Simulation summary

| Crystal | Space group | Case | Method | Result | measured |
|---|---|---|---|---|---|
| In2Ga3As3Sb2 | R3m | - | DFT (LDA) | length of lattice vector a 4.204 Å; c lattice constant 52.06 Å | - |
| CrTi2ZrN4 | P1 | Ru-for-Ti substitution (RuTi) (site 2 of 2), 1 in 8 | DFT-PBE | D(E) averaged from about 0.4 eV below to about 0.4 eV above EF 0.317 states/eV per atom; spin polarization P close to the Fermi level -30.48 %; total spin moment per cell 4.215 Bohr magnetons; highest spin magnetic moment among all atomic sites 2.010 Bohr magnetons | - |
| bcc tantalum metal (111) | - | 9.6 Å film | MACE-MPA-0 (machine-learned potential) | surface energy γ 2.65 J/m^2 | Ta (Im-3m): mean surface energy 2.5 J/m² (solid-vapor, at the melting point) |
| ScAl2GaO6 | R3 | - | DFT-HSE06 | computed E_gap 6.48 eV | - |
| Bi3Te2Se | P3m1 | - | r2SCAN+D4 | computed largest energy gap near the Fermi level 0.266 eV; computed energy gap between occupied and unoccupied states 0.266 eV | - |
| NbVC | P3m1 | neutral V vacancy, 27-atom cell | DFT-PBEsol | D(E) averaged from about 0.4 eV below to about 0.4 eV above EF 0.674 states/eV per atom | - |
| Th4O4SeS3 | I4mm | - | DFT-PBEsol | compression modulus 142 GPa | - |
| indium disilicate (110) | C2/m | 5.2 Å film | PBE+D3 | conduction band minimum below the vacuum level 5.27 eV | - |
| LaCo2Ge | R-3m | - | SevenNet-0 (machine-learned potential) | volume 18.3 Å³/atom | - |
| hcp magnesium metal | - | - | PET-OMAD-S (machine-learned potential) | compression modulus 35 GPa | bulk modulus 35.4 GPa (isothermal) |
| ordered Hf0.5Ti0.5Si (100) | Pmn21 | 3.7 Å film | DFT-PBEsol | work function φ 4.21 eV | - |
| BaPbSr2Sn4O12 | P4/mmm | - | DFT-PBEsol | volume 13.6 Å³/atom | - |